Computed values

harmonic transition-state theory on optB88-vdW//rev-vdW-DF2 run on surface reaction MoOI3_ads → MoI3_ads + O_ads on single-crystal Mo(110) (remark: the same calculation in rev-vdW-DF2 missed its lab check on barriers; further bonds break past the saddle) finished: log10 k_fwd (s⁻¹) at 200 °C = 11.9, log10 k_fwd (s⁻¹) at 300 °C = 12.0, log10 k_fwd (s⁻¹) at 400 °C = 12.1
HSE06 on r2SCAN geometries run on a-InGaZnO4 model prepared by cooling at 270 K/ps, In atom (bonded to 6 O at 2.08 to 2.40 Å), defect-free quenched configuration #8 (remark: such values missed their lab check, which had only other elements; a learned potential made the glass) finished: C_Q(¹¹⁵In) = 172 MHz
rev-vdW-DF2 on r2SCAN+rVV10 geometries run on one Ga atom on free-standing monolayer 1T-SnS2 with one S vacancy in the upper face (remark: not checked against measurements; from below, a trap on the path costs more to leave) finished: ΔE‡ for downward passage through the sheet, relative to the landing site on the upper face = 1.21 eV, activation energy for passing through the sheet from below, starting from the landing site = 1.45 eV
a collision-limit estimate on CCSD(T)//PBE0-D3(BJ) run on gas-phase reaction ZrCl3(OiPr) → ZrCl2(OiPr) + Cl (remark: not checked against measurements) finished: log10 of the upper-bound first-order rate constant (s⁻¹) in the high-pressure limit at 200 °C = -36.0, log10 of the upper-bound first-order rate constant (s⁻¹) in the high-pressure limit at 300 °C = -26.7, log10 of the upper-bound first-order rate constant (s⁻¹) in the high-pressure limit at 400 °C = -20.2
ωB97M-V//r2SCAN+rVV10 run on Si2H6 adsorbed on bare rutile SnO2(110), coverage 0.78 per nm², intact (remark: not checked against measurements; depends on the slab's thickness; at best metastable, as a reacted form is lower in r2SCAN+rVV10) finished: energy of adsorption, negative when adsorption is favorable = -1.01 eV
RPBE//rev-vdW-DF2 run on reaction SiCH3* + H* → CH4* + Si* on Si-terminated TiSi(210) (axes b < c < a) (remark: not checked against measurements) finished: reaction energy at infinite separation of the adsorbed species = -0.38 eV
RPBE run on Cu self-diffusion along the Σ13 (320)[001] symmetric tilt grain boundary in fcc Cu (remark: the same calculation in r2SCAN missed its lab check) finished: [001] diffusion activation energy, migration plus any defect formation = 0.58 eV
transition-state theory on HSE06-D3(BJ)//r2SCAN+rVV10 run on amorphous SiO2 with 4.1 OH per nm², carrying the product of O-H* + Ru(EtCp)(dmpd) → O-Ru(EtCp)* + Hdmpd, reaction Ru(EtCp)* + H2 → RuH(EtCp)* + H* (with that H on an atom that held the fragment), 1.45 nm² surface unit cell, gas-phase pressure of 10 Pa (remark: not checked against measurements; one patch of a glass that a learned potential made; the precursor's own reaction is doubtful; the product can fall back, so it assumes a further step that takes 1 s; the product is barely a minimum; the reference surface isn't in its lowest form; the reference surface relaxed to a lower form; the slab has a lower form) finished: log10 of the net rate per site in s⁻¹ at 150 °C, ignoring competing reactions = -16.2, log10 of the net rate per site in s⁻¹ at 250 °C, ignoring competing reactions = -15.2, log10 of the net rate per site in s⁻¹ at 350 °C, ignoring competing reactions = -14.4, log10 of the net rate per site in s⁻¹ at 450 °C, ignoring competing reactions = -13.9
r2SCAN on PBEsol geometries run on hexagonal NbSi2 (space group P6222), randomly distributed O interstitials, 5.8 defects per 100 lattice sites finished: approximate relative contribution of niobium to the PDOS at E_F = 84 %, approximate relative contribution of silicon to the PDOS at E_F = 14 %, approximate relative contribution of oxygen to the PDOS at E_F = 2 %
r²SCAN run on amorphous In-Ga oxide (In:Ga = 3:1), O atom (bonded to 4 In at 2.16 to 2.27 Å), defect-free, quenched sample 1 (remark: such values missed their lab check; a learned potential made the glass; the sign means little, as η is near 1) finished: ¹⁷O NMR quadrupolar coupling parameter C_Q = 1.25 MHz, electric-field-gradient (EFG) asymmetry η = 0.92
r²SCAN run on C on O's site in a stack of monoclinic ZrO2(010) between TiN(001) electrodes with 5.5 more O per nm², 0.8 Å from the electrode's outer plane at interface 1, at a site bonded to 1 Ti + 2 Zr, 9.2×10¹³ per cm² (remark: one site in one model; the defect moves or rebonds away from this site; includes another atom's leaving its site; includes a wider rearrangement of the stack; not checked against measurements) finished: E_form at the electrode E_F vs. graphite and molecular O2 = 4.63 eV
DD-r2SCAN run on β-Si3N4, defect pair of a silicon-on-nitrogen antisite and an oxygen interstitial defect, ground-state configuration in each charge state (remark: not checked against measurements) finished: minimum eigenvalue of the elastic dipole tensor P(q = -3), electron chemical potential at the VBM (positive for a defect that expands the host) = -3.5 eV, median eigenvalue of P_ij for q = -3 and E_F = E_v (positive = lattice expansion) = 25.9 eV, P_1 in the -3 charge state for E_F = E_v (elastic dipole principal values ordered P_1 ≥ P_2 ≥ P_3, positive for dilatation of the crystal) = 30.3 eV
r2SCAN+rVV10 run on m-ZrO2 (-101) slab in vacuum (P21/c, 8 cation layers), F substituted for O at 2 F per O, 3 O replaced per 35 Å² on each face (remark: not checked against measurements) finished: specific surface energy (mean of both faces, relative to the crystal and free HF and H2O at 0 K) = -0.97 J m⁻², E − E_ref (ref.: bulk monoclinic P21/c with isolated HF and H2O at 0 K) = -267.0 meV per cation, reaction energy ΔE_r of the pristine film with HF, releasing H2O, per O replaced by 2 F (negative if favourable) = -1.930 eV, absolute difference in E_vac between the top and bottom surfaces = 0.00 eV, ionisation energy change ΔIE from the bare film (bulk band-edge reference, two-face average) = 1.70 eV
TASK run on threefold-coordinated Ga with a dangling bond, bonded to two As and one O, near the interface of Al2O3 on the cation-terminated In0.5Ga0.5As(001) surface, 0.3 Å inside In0.5Ga0.5As from interface 2, where its bottom cation-terminated (001) surface meets Al2O3 (remark: one site in one model; shallow levels aren't counted) finished: q (E_VBM ≤ E_F ≤ E_CBM, In0.5Ga0.5As) = 1 e
r²SCAN run on an interstitial N2 molecule in amorphous In-Ga-Zn oxide (In:Ga:Zn = 3:1:2), charge 0, as an N2 molecule, with N bonded to Zn at 2.18 Å, and N bonded to Zn at 2.28 Å (remark: a learned potential made the glass) finished: d(N–N) = 1.102 Å, highest harmonic wavenumber of the defect with the host atoms frozen = 2288 cm^-1, mean atoms-in-molecules (AIM) charge of that nitrogen = -0.08 e
HSE06-D3(BJ)//r2SCAN+rVV10 run on hydroxyl-covered α-Al2O3(0001) surface bearing 15.3 bridging OH groups nm⁻², reaction O-AlMe2* + O → O-AlMe(CH2)* + OH (hydrogen abstraction by a radical; following O-H* + AlMe3 → O-AlMe2* + CH4; the grafted Al is bonded to one O and one OH of the surface), lateral cell area of 1.37 nm² (remark: not checked against measurements) finished: adsorption energy of the reactant before it reacts (negative values mean binding) = -0.06 eV, overall reaction energy, from separated reactants to separated products = -0.16 eV, reaction energy for the lowest-energy site found, between separated reactants and separated products = -0.20 eV, reaction energy to the adsorbed product state, referenced to the separated reactants, before desorption = -0.56 eV, desorption energy of the volatile product = 0.41 eV
HSE06 ΔSCF on r2SCAN+rVV10 geometries run on ZnO(10-10) (wurtzite, clean surface), Si atom (in C3H9Si; bonded to 3 C, and to O of the surface) of the adsorbed product of the step SiMe3(NMe2) → SiMe3* + NMe2*, coverage 0.75 × 10¹⁴ cm⁻² (remark: its lab check passed, but had no case like this; the product may have lower forms) finished: Si 2p3/2 XPS peak position on a binding-energy scale zeroed at the adsorbate-free surface's vacuum level and calibrated with one measured line = 106.39 eV
HSE06 on r2SCAN geometries run on amorphous phase of In-Ga-Zn-O with 10:1:1 cation stoichiometry, O atom (bonded to 3 In; 3.00 Å from the defect) at an O vacancy (charge 0; the missing O was bonded to 3 In; nearest metals In at 1.8 Å, In at 2.3 Å, In at 2.3 Å, In at 3.1 Å and In at 3.6 Å) (remark: such values missed their lab check; a learned potential made the glass; it may ionize in a larger cell) finished: ¹⁷O NMR quadrupolar coupling parameter C_Q = 4.68 MHz
rev-vdW-DF2//r2SCAN+rVV10 run on bare Ru(0001), reaction MoCl5 → MoCl4* + Cl* at a full inhibitor layer of trimethoxy(propyl)silane (bound by Si(nPr)(OMe)3 → SiC6H15O3* + ½ H2; 1.9 per nm²), 1.57 nm² cell (remark: not checked against measurements; the inhibitors move aside, over an unknown barrier) finished: adsorbed-product state energy with respect to the isolated reactants = -3.71 eV
r2SCAN-D4//PBE0-D3(BJ) run on gas-phase reaction HfBr → Hf + Br (remark: not checked against measurements; spin-orbit coupling is treated only roughly; the program warned about an electronic state) finished: bond-breaking enthalpy at 298 K = 403.5 kJ/mol
ωB97M-V//ωB97X-D3(BJ) run on the gas-phase dissociative ionization e⁻ + MoCp2(NH2) → MoCp(NH2) + Cp⁺ + 2 e⁻ (remark: not checked against measurements) finished: thermochemical onset at 0 K = 11.83 eV
GGA-PBEsol run on diffusion of the interstitial O along the Σ3 (111)[1-10] symmetric tilt grain boundary in CsCl-type RhAl (remark: not checked against measurements) finished: diffusion barrier along [1-10] = 0.26 eV, diffusion barrier along [11-2] = 0.26 eV, lowest-direction migration energy relative to bulk = 0.01 eV, migration barrier in the easiest direction minus the bulk's, plus the segregation energy = -1.19 eV
rev-vdW-DF2 run on subsurface interstitial O under the Al/Sc-terminated Al3Sc(111) surface, 1.1 O atoms/nm², most stable site up to 2.15 Å deep finished: O vib. freq. (fixed host, min. of 3 modes) = 288 cm^-1, ν_mid(O) (middle of 3 modes, fixed host) = 430 cm^-1, ν_max(O) (highest of 3 modes, fixed host) = 508 cm^-1
HSE06-D3(BJ)//r2SCAN+rVV10 with a ωB97M-V cluster correction run on (2×1)-reconstructed Ge(100) surface with each dimer atom capped by a single H, etch step (*Ge)2(*GeH)GeH + NH3(g) → (*Ge)(*GeH)GeH(NH2) + *GeH (NH3 breaking the Ge-Ge back bond), 1.28 nm² slab model (remark: r2SCAN+rVV10 missed its lab check on barriers) finished: activation energy from the adsorbed state = 1.91 eV, E(TS) − E(separated reactants) = 1.62 eV, reverse activation energy = 0.66 eV, ΔE‡_overall (maximum of E_j − E_i with state j after state i) = 1.91 eV
r2SCAN+rVV10 run on 1L-MoSe2 on polar 1L-CuBiP2Se6, (2×2) on (1×1), polar sheet strained to be commensurate, on flipping its out-of-plane polarisation from away to towards MoSe2 (remark: not checked against measurements) finished: change in total energy per unit area = -1.05 meV Å⁻², change in the vacuum electrostatic potential offset V_top − V_bottom = 0.580 V, change in ΔE_C (E_C of MoSe2 minus E_C of the polar layer) = -0.342 eV, Δ[⟨φ⟩(MoSe2 atoms) − ⟨φ⟩(polar-layer atoms)] = 0.300 V
transition-state theory on RPBE with r2SCAN+rVV10's prefactor run on isolated Ir adatom at a close-packed step of the Ir(100) surface (remark: the same calculation in r2SCAN+rVV10 missed its lab check on barriers; the prefactor is assumed, and may be tenfold off) finished: exchange-mediated step-descent rate per path, 25 °C = 2e-07 s⁻¹, exchange-mediated step-descent rate per path, 100 °C = 0.0013 s⁻¹, exchange-mediated step-descent rate per path, 250 °C = 28 s⁻¹, exchange-mediated step-descent rate per path, 400 °C = 7200 s⁻¹
r2SCAN ΔSCF on r2SCAN+rVV10 geometries run on bare RuAl(110), surface Ru atom (bonded to 6 Al and 4 Ru, and to I of the adsorbate; level with the adsorbate-free surface's top heavy atom; one of 6 alike) beside reacted TiI4 (split into I3Ti (on Al and Ru) and I (on Al and Ru)), coverage 1.00 per nm² (remark: its lab check passed, but had no case like this; other products may be lower) finished: ΔBE(Ru 3d5/2) vs. the substrate peak = -0.12 eV, initial-state term of ΔE_B(Ru 3d5/2) relative to the substrate line = 0.00 eV, final-state term of ΔE_B(Ru 3d5/2) relative to the substrate peak = -0.12 eV
r²SCAN run on Si (space group Fd-3m), ordered Sn-for-Si substitution (1 per 8 Si sites), neutral Si7Sn supercell, space group P-43m, (111)[11-2] shear, all other stress components relaxed finished: strain normal to the shear plane at 21% shear strain = 0.1 %, strain normal to the shear plane at 24.5% shear strain = 0.0 %, strain normal to the shear plane at 28% shear strain = -0.3 %, strain normal to the shear plane at 31.5% shear strain = -0.6 %, strain normal to the shear plane at 35% shear strain = -0.9 %
HSE06 (relaxed in HSE06) run on H-occupied O vacancy in amorphous In-Zn oxide with In:Zn = 1:5 (remark: a learned potential made the glass; not checked against measurements; the RPA puts such levels lower in energy; leaves out sites that trap nothing; some of its traps are shallow in r2SCAN, and may ionise in a larger cell) finished: standard deviation of the ε(+1/-1) transition level across defect sites = 0.34 eV, transition energy E(+1/-1), standard deviation over sites, after any downhill jump in each charge state = 0.34 eV
GGA-PBEsol run on Pca2₁ ZrO2 with 6.25% Sn on the cation sites, fully relaxed at zero stress, one Zr30Sn2O64 special quasirandom structure, uniform switching path that exchanges the polar and spacer layers (remark: not checked against measurements) finished: relative energy of the reversed state (initial state = 0, dopants not redistributed) = 0.0 meV per formula unit, spontaneous polarization P_s (half the switched charge along c) = 52.3 μC/cm2
r2SCAN+rVV10 run on O-terminated TiN(111) (1 ML of O on the sites of the next N layer, with H on one third of the O atoms), C atom (bonded to H and 2 C; one of 5 alike) of intact adsorbed benzaldehyde, coverage 1.08 × 10¹⁴ cm⁻² (remark: an idealized termination; a bond of the surface opens) finished: internuclear distance of the carbon-hydrogen bond = 1.09 Å, length of the shortest carbon–carbon bond = 1.38 Å, max. C-C bond distance = 1.40 Å, height above the topmost non-hydrogen atom of the adsorbate-free surface = 3.2 Å
transition-state theory on r2SCAN+rVV10 run on Si27C18O45H54 supercell representing low-k OSG (SiCOH) with 2 terminal methyls per 3 Si, reaction Si-CH3 + CH3OH → Si-OCH3 + CH4 of one molecule with one Si-CH3 bond, for one representative 1.85 Å Si–C bond, attacked Si coordinated by 3 O and 1 C, leaving C by 3 H and 1 Si, at 111°, 111° and 111° to the breaking bond (remark: not checked against measurements; the glass is a bond-switching model; no tunnelling or back reaction) finished: log10(A/s⁻¹) at 25 °C (ZPE term included in A) = 14.7, common logarithm of the rate constant in s⁻¹ at T = 400 °C, given a molecule neighboring the bond = -3.1, decadic logarithm of the rate in s⁻¹, normalised per bond, with the dissolved molecules in equilibrium with 1 bar of gas at 400 °C = -8.8, log10(A/s⁻¹) at 400 °C (ZPE term included in A) = 13.6, common logarithm of the rate constant in s⁻¹ at T = 900 °C, given a molecule neighboring the bond = 3.7, decadic logarithm of the rate in s⁻¹, normalised per bond, with the dissolved molecules in equilibrium with 1 bar of gas at 900 °C = -3.0